[LC-ωPBE-D3(BJ)/SMD//B3LYP-D4 with no outer waters] the aqueous conversion of [Cd(C2H4NO2)(OH)(H2O)4] (octahedral, singlet, ligand bound by 1 amine N) to [Cd(C2H4NO2)(OH)(H2O)2] (trigonal bipyramidal, singlet, ligand bound by 1 amine N and 1 carboxyl O), balanced by liquid water; ligand, in any protonation state: glycinate (remark: not checked against measurements): standard-state Gibbs free energy change (25 °C) = -35.1 kJ mol⁻¹
[LC-ωPBE-D3(BJ)/SMD//B3LYP-D4 with no outer waters] the aqueous conversion of [TeF2(OH)3]⁻ (distorted square pyramidal, singlet) to [TeOF2(OH)]⁻ (seesaw, singlet), balanced by liquid water (remark: not checked against measurements): standard-state Gibbs free energy change (25 °C) = -21.9 kJ mol⁻¹
[LC-ωPBE-D3(BJ)/SMD//B3LYP-D4 with no outer waters] aqueous conversion of [Cu(C10H8N2)(H2O)4]²⁺ (octahedral, doublet, ligand bound by 2 ring N) to [Cu(C10H8N2)(H2O)2]²⁺ (square planar, doublet, ligand bound by 2 ring N), balanced by liquid water; ligand, in any protonation state: 2,2′-bipyridine (remark: not checked against measurements): standard-state Gibbs free energy change (25 °C) = 12.5 kJ mol⁻¹
[LC-ωPBE-D3(BJ)/SMD//B3LYP-D4 with no outer waters] aqueous conversion of [LaBr(H2O)7]²⁺ (square antiprismatic, singlet) to [LaBr(H2O)6]²⁺ (capped octahedral, singlet), any H2O consumed or released counted as liquid water (remark: not checked against measurements): standard-state Gibbs free energy change (25 °C) = 1.6 kJ mol⁻¹
[ωB97M-V/SMD//B3LYP-D4 with no outer waters] the aqueous conversion of [Zr(C2H3O3)(OH)(H2O)5]²⁺ (dodecahedral, singlet, ligand bound by 1 alcohol OH and 1 carboxyl O, protonated at coordinated alcohol O) to [Zr(C2H2O3)(H2O)6]²⁺ (dodecahedral, singlet, ligand bound by 1 alcohol O and 1 carboxyl O), balanced by liquid water; ligand, in any protonation state: glycolate (remark: not checked against measurements): standard-state Gibbs free energy change (25 °C) = -5.7 kJ mol⁻¹
[r2SCAN-D4/SMD//B3LYP-D4 with no outer waters] the aqueous conversion of [CeF2(H2O)7]²⁺ (tricapped trigonal prismatic, singlet) to [CeF2(H2O)6]²⁺ (dodecahedral, singlet), balanced by liquid water (remark: not checked against measurements): standard-state Gibbs free energy change (25 °C) = -17.5 kJ mol⁻¹
[ωB97M-V/SMD//B3LYP-D4 with 12 explicit outer waters and a learned potential's vibrations] aqueous conversion of [Fe(C4H14N3)(OH)(H2O)3]³⁺ (octahedral, sextet, ligand bound by 2 amine N, protonated at amine N) to [Fe(C4H15N3)(OH)2(H2O)3]³⁺ (octahedral, sextet, ligand bound by 1 amine N, protonated at amine N ×2), balanced by liquid water; ligand, in any protonation state: diethylenetriamine (remark: not checked against measurements; unsure by about 10 kJ/mol): standard-state Gibbs free energy change (25 °C) = 23.0 kJ mol⁻¹
[ωB97M-V/SMD//B3LYP-D4 with no outer waters] aqueous conversion of [MoO2(C2HO4)2(H2O)] (distorted octahedral, singlet, ligand bound by 3 carboxyl O, protonated at carboxyl O ×2) to [MoO2(C2HO4)2] (octahedral, singlet, ligand bound by 4 carboxyl O, protonated at carboxyl O ×2), balanced by liquid water; ligand, in any protonation state: oxalate (remark: not checked against measurements): standard-state Gibbs free energy change (25 °C) = -11.4 kJ mol⁻¹
[ωB97M-V/SMD//B3LYP-D4 with no outer waters] the aqueous conversion of [WO2(H3SiO4)2(OH)]⁻ (distorted trigonal bipyramidal, singlet, ligand bound by 2 O, protonated at O ×6) to [WO2(H3SiO4)2(OH)(H2O)]⁻ (octahedral, singlet, ligand bound by 2 O, protonated at O ×6), balanced by liquid water; ligand, in any protonation state: silicate (remark: not checked against measurements): standard-state Gibbs free energy change (25 °C) = 10.5 kJ mol⁻¹
[ωB97M-V/SMD//B3LYP-D4 with 12 explicit outer waters and a learned potential's vibrations] aqueous conversion of [Sc(C6H6O7)(H2O)4]⁺ (pentagonal bipyramidal, singlet, ligand bound by 1 alcohol OH and 2 carboxyl O, protonated at carboxyl O and coordinated alcohol O) to [Sc(C6H6O7)(H2O)5]⁺ (square antiprismatic, singlet, ligand bound by 1 alcohol OH and 2 carboxyl O, protonated at carboxyl O and coordinated alcohol O), balanced by liquid water; ligand, in any protonation state: citrate (remark: not checked against measurements; unsure by about 10 kJ/mol): standard-state Gibbs free energy change (25 °C) = 20.0 kJ mol⁻¹
[PBE0-D3(BJ)/SMD//B3LYP-D4 with no outer waters] aqueous conversion of [Au(C3H2O4)(OH)(H2O)] (square planar, singlet, ligand bound by 2 carboxyl O) to [Au(C3H3O4)(OH)2(H2O)] (square planar, singlet, ligand bound by 1 carboxyl O, protonated at carboxyl O), balanced by liquid water; ligand, in any protonation state: malonate (remark: not checked against measurements): standard-state Gibbs free energy change (25 °C) = 2.5 kJ mol⁻¹
[PBE0-D3(BJ)/SMD//B3LYP-D4 with no outer waters] the aqueous conversion of [Hf(C2H3O2)2(OH)4]²⁻ (distorted pentagonal bipyramidal, singlet, ligand bound by 3 carboxyl O) to [Hf(C2H3O2)2(OH)4]²⁻ (octahedral, singlet, ligand bound by 2 carboxyl O), ligand, in any protonation state: acetate (remark: not checked against measurements): standard-state Gibbs free energy change (25 °C) = -12.3 kJ mol⁻¹
[LC-ωPBE-D3(BJ)/SMD//B3LYP-D4 with no outer waters] aqueous conversion of [Zr(C6H5O7)(H2O)5]⁺ (square antiprismatic, singlet, ligand bound by 1 alcohol O and 2 carboxyl O, protonated at carboxyl O) to [Zr(C6H6O7)(OH)(H2O)4]⁺ (pentagonal bipyramidal, singlet, ligand bound by 1 alcohol O and 1 carboxyl O, protonated at carboxyl O ×2), balanced by liquid water; ligand, in any protonation state: citrate (remark: not checked against measurements): standard-state Gibbs free energy change (25 °C) = 11.1 kJ mol⁻¹
[LC-ωPBE-D3(BJ)/SMD//B3LYP-D4 with no outer waters] aqueous conversion of [Sn(SO4)(OH)(H2O)2]⁻ (distorted seesaw, singlet, ligand bound by 1 sulfuryl O) to [Sn(SO4)(OH)(H2O)]⁻ (trigonal pyramidal, singlet, ligand bound by 1 sulfuryl O), balanced by liquid water; ligand, in any protonation state: sulfate (remark: not checked against measurements): standard-state Gibbs free energy change (25 °C) = -13.1 kJ mol⁻¹
[ωB97M-V/SMD//B3LYP-D4 with 12 explicit outer waters and a learned potential's vibrations] aqueous conversion of [In(C5H8NO2)(H2O)4]²⁺ (octahedral, singlet, ligand bound by 1 amine N and 1 carboxyl O) to [In(C5H9NO2)(OH)(H2O)5]²⁺ (pentagonal bipyramidal, singlet, ligand bound by 1 carboxyl O, protonated at amine N), balanced by liquid water; ligand, in any protonation state: L-prolinate (remark: not checked against measurements; unsure by about 10 kJ/mol): standard-state Gibbs free energy change (25 °C) = 24.0 kJ mol⁻¹
[PBE0-D3(BJ)/SMD//B3LYP-D4 with no outer waters] aqueous conversion of [Y(C2H3O2)2(H2O)5]⁺ (tricapped trigonal prismatic, singlet, ligand bound by 4 carboxyl O) to [Y(C2H3O2)2(H2O)7]⁺ (tricapped trigonal prismatic, singlet, ligand bound by 2 carboxyl O), balanced by liquid water; ligand, in any protonation state: acetate (remark: not checked against measurements): standard-state Gibbs free energy change (25 °C) = 25.8 kJ mol⁻¹
[PBE0-D3(BJ)/SMD//B3LYP-D4 with no outer waters] aqueous conversion of [ReO3(C2HO4)(H2O)2] (distorted octahedral, singlet, ligand bound by 1 carboxyl O, protonated at carboxyl O) to [ReO2(C2O4)(OH)(H2O)] (octahedral, singlet, ligand bound by 2 carboxyl O), balanced by liquid water; ligand, in any protonation state: oxalate (remark: not checked against measurements): standard-state Gibbs free energy change (25 °C) = 8.0 kJ mol⁻¹
[LC-ωPBE-D3(BJ)/SMD//B3LYP-D4 with no outer waters] aqueous conversion of [Ta(C6H6NO6)(OH)2(H2O)] (pentagonal bipyramidal, singlet, ligand bound by 1 amine N and 3 carboxyl O) to [Ta(C6H6NO6)(OH)2(H2O)2] (dodecahedral, singlet, ligand bound by 1 amine N and 3 carboxyl O), balanced by liquid water; ligand, in any protonation state: nitrilotriacetate (remark: not checked against measurements): standard-state Gibbs free energy change (25 °C) = 27.4 kJ mol⁻¹
[ωB97M-V/SMD//B3LYP-D4 with no outer waters] aqueous conversion of [Ce(H2PO4)2(H2O)7]²⁺ (tricapped trigonal prismatic, singlet, ligand bound by 2 phosphoryl O, protonated at phosphoryl O ×4) to [Ce(H2PO4)(H3PO4)(OH)(H2O)5]²⁺ (dodecahedral, singlet, ligand bound by 2 phosphoryl O, protonated at phosphoryl O ×5), balanced by liquid water; ligand, in any protonation state: phosphate (remark: not checked against measurements): standard-state Gibbs free energy change (25 °C) = -5.1 kJ mol⁻¹
[ωB97M-V/SMD//B3LYP-D4 with no outer waters] aqueous conversion of [As(C3H3O4)2(OH)4]⁻ (octahedral, singlet, ligand bound by 2 carboxyl O, protonated at carboxyl O ×2) to [As(C3H2O4)2(OH)2]⁻ (octahedral, singlet, ligand bound by 4 carboxyl O), balanced by liquid water; ligand, in any protonation state: malonate (remark: not checked against measurements): standard-state Gibbs free energy change (25 °C) = -21.8 kJ mol⁻¹
[r2SCAN-D4/SMD//B3LYP-D4 with no outer waters] aqueous conversion of [WO2(C9H6NO)(OH)2]⁻ (distorted octahedral, singlet, ligand bound by 1 phenolic O and 1 ring N) to [WO3(C9H6NO)]⁻ (trigonal bipyramidal, singlet, ligand bound by 1 phenolic O and 1 ring N), balanced by liquid water; ligand, in any protonation state: 8-hydroxyquinolinate (remark: not checked against measurements): standard-state Gibbs free energy change (25 °C) = 9.2 kJ mol⁻¹
[LC-ωPBE-D3(BJ)/SMD//B3LYP-D4 with no outer waters] aqueous conversion of [Hg(CH2N5)2(H2O)2] (distorted seesaw, singlet, ligand bound by 2 ring N) to [Hg(CH2N5)2] (linear, singlet, ligand bound by 2 ring N), balanced by liquid water; ligand, in any protonation state: 5-aminotetrazolate (remark: not checked against measurements): standard-state Gibbs free energy change (25 °C) = -13.9 kJ mol⁻¹
[PBE0-D3(BJ)/SMD//B3LYP-D4 with no outer waters] aqueous conversion of [Ce(C2H3O2)2(H2O)6]²⁺ (bicapped square antiprismatic, singlet, ligand bound by 4 carboxyl O) to [Ce(C2H3O2)2(H2O)6]²⁺ (dodecahedral, singlet, ligand bound by 2 carboxyl O), ligand, in any protonation state: acetate (remark: not checked against measurements): standard-state Gibbs free energy change (25 °C) = -9.9 kJ mol⁻¹
[LC-ωPBE-D3(BJ)/SMD//B3LYP-D4 with no outer waters] aqueous conversion of [Ca(C6H5O2)(H2O)5]⁺ (pentagonal bipyramidal, singlet, ligand bound by 1 phenolic O and 1 phenolic OH, protonated at coordinated phenolic O) to [Ca(C6H5O2)(H2O)6]⁺ (dodecahedral, singlet, ligand bound by 1 phenolic O and 1 phenolic OH, protonated at coordinated phenolic O), balanced by liquid water; ligand, in any protonation state: catecholate (remark: not checked against measurements): standard-state Gibbs free energy change (25 °C) = 9.4 kJ mol⁻¹
[LC-ωPBE-D3(BJ)/SMD//B3LYP-D4 with no outer waters] aqueous conversion of [Ag(C3H2O4)2]³⁻ (linear, singlet, ligand bound by 2 carboxyl O) to [Ag(C3H2O4)2]³⁻ (seesaw, singlet, ligand bound by 4 carboxyl O), ligand, in any protonation state: malonate (remark: not checked against measurements): standard-state Gibbs free energy change (25 °C) = 2.9 kJ mol⁻¹
[r2SCAN-D4/SMD//B3LYP-D4 with no outer waters] aqueous conversion of [ScBr(H2O)5]²⁺ (octahedral, singlet) to [ScBr(H2O)6]²⁺ (pentagonal bipyramidal, singlet), any H2O consumed or released counted as liquid water (remark: not checked against measurements): standard-state Gibbs free energy change (25 °C) = 6.2 kJ mol⁻¹
[r2SCAN-D4/SMD//B3LYP-D4 with no outer waters] the aqueous conversion of [Ce(C2O4)(OH)(H2O)5]⁺ (square antiprismatic, singlet, ligand bound by 2 carboxyl O) to [Ce(C2O4)(OH)(H2O)4]⁺ (pentagonal bipyramidal, singlet, ligand bound by 2 carboxyl O), balanced by liquid water; ligand, in any protonation state: oxalate (remark: not checked against measurements): standard-state Gibbs free energy change (25 °C) = -1.4 kJ mol⁻¹
[ωB97M-V/SMD//B3LYP-D4 with 12 explicit outer waters and a learned potential's vibrations] aqueous conversion of [Cu(C6H6NO6)(H2O)2]⁻ (octahedral, doublet, ligand bound by 1 amine N and 3 carboxyl O) to [Cu(C6H6NO6)(H2O)]⁻ (trigonal bipyramidal, doublet, ligand bound by 1 amine N and 3 carboxyl O), balanced by liquid water; ligand, in any protonation state: nitrilotriacetate (remark: not checked against measurements; unsure by about 10 kJ/mol): standard-state Gibbs free energy change (25 °C) = 14.0 kJ mol⁻¹
[ωB97M-V/SMD//B3LYP-D4 with 12 explicit outer waters and a learned potential's vibrations] aqueous conversion of [Te(H2PO4)(OH)3(H2O)] (square pyramidal, singlet, ligand bound by 1 phosphoryl O, protonated at phosphoryl O ×2) to [Te(H2PO4)(OH)3(H2O)2] (octahedral, singlet, ligand bound by 1 phosphoryl O, protonated at phosphoryl O ×2), balanced by liquid water; ligand, in any protonation state: phosphate (remark: not checked against measurements; unsure by about 10 kJ/mol): standard-state Gibbs free energy change (25 °C) = 1.0 kJ mol⁻¹
[LC-ωPBE-D3(BJ)/SMD//B3LYP-D4 with no outer waters] the aqueous conversion of [Hf(C3H4O3)(OH)4]²⁻ (distorted octahedral, singlet, ligand bound by 1 alcohol O and 1 carboxyl O) to [Hf(C3H5O3)(OH)5]²⁻ (octahedral, singlet, ligand bound by 1 carboxyl O, protonated at alcohol O), balanced by liquid water; ligand, in any protonation state: L-lactate (remark: not checked against measurements): standard-state Gibbs free energy change (25 °C) = 32.2 kJ mol⁻¹
[r2SCAN-D4/SMD//B3LYP-D4 with no outer waters] the aqueous conversion of [Ce(C3H2O4)2(H2O)4] (square antiprismatic, singlet, ligand bound by 4 carboxyl O) to [Ce(C3H2O4)2(H2O)5] (tricapped trigonal prismatic, singlet, ligand bound by 4 carboxyl O), balanced by liquid water; ligand, in any protonation state: malonate (remark: not checked against measurements): standard-state Gibbs free energy change (25 °C) = 13.2 kJ mol⁻¹
[LC-ωPBE-D3(BJ)/SMD//B3LYP-D4 with no outer waters] aqueous conversion of [CuBr2(H2O)3] (square pyramidal, doublet) to [CuBr2(H2O)4] (octahedral, doublet), any H2O consumed or released counted as liquid water (remark: not checked against measurements): standard-state Gibbs free energy change (25 °C) = 15.6 kJ mol⁻¹